Within TPSS, Ba1 Ca1 O6 Sr1 Ta1 (#8) (remark: doubtful: it includes the strain energy of another functional's geometry) is found to have an alloy formation enthalpy from the C2/m parent compounds Ba2CaTaO6 and Sr2CaTaO6 of 4.691 meV/atom.